r2SCAN+D3(BJ) predicts that the (001) surface of LiAlSi in P4/nmm (19.9 Å film) has a DOS within ~0.2 eV of EF of 0.107 states/eV per atom.

SevenNet-l3i5 (machine-learned potential) gives HgZnSe2 in P3m1 a lowest optical phonon frequency at Γ (imaginary shown as negative) of 33.86 1/cm.

PBE predicts that a tungsten substitutional on niobium (W_Nb) (6-fold site) in Nb3B2 in P4/mbm, No. 127 (substituted fraction x = 1/18) has a DOS within ~0.4 eV of EF of 0.304 states/eV per atom.

r²SCAN predicts that zinc-blende BN (remark: doubtful: it includes the strain energy of another functional's geometry) has an E_f of -1.36 eV/atom. When it is measured, the formation enthalpy is -266.1 kJ/mol (cubic (c-BN), 298 K).

r²SCAN predicts that a (110)-oriented surface of zinc-blende SiGe in F-43m, No. 216 (H-capped slab of thickness 6.0 Å) has an EA of 3.11 eV.

PBE gives a (010) thin film of CaZrSi2 (approximately 8 Å thick, indexed in the ordered unit cell, with Ba on the outermost Ca sites) (remark: doubtful) a DOS at the Fermi level of 0.715 states/eV per atom.

LDA gives ZrTi3Ge4Si4 in C222, No. 21 (remark: doubtful: it includes the strain energy of another functional's geometry) an E_f of -0.53 eV/atom.

PBE predicts that a neutral carbon interstitial defect (C_i) in TaWMo2N4 in P3m1, No. 156 (supercell size: 32 atoms) has a DOS within ~0.4 eV of EF of 0.337 states/eV per atom.

PBE gives the (110) surface of VTaC2 in P4/mmm (6.5 Å film) a ⟨dNN⟩ of 2.098 Å, a vertical distance between the film's topmost and bottommost nuclei of 4.498 Å and a shortest interatomic distance of 1.980 Å.

revPBE predicts that TiN has a DOS within ~0.4 eV of EF of 0.418 states/eV per atom.

SevenNet-0 (machine-learned potential) gives Al4BSb3As2 in Cm, No. 8 a volume of 24.5 Å³/atom.

RPBE predicts that a (10-10)-oriented surface of NbReSi in P-62m, No. 189 (film thickness 17.8 Å) has a DOS within ~0.2 eV of EF of 0.567 states/eV per atom.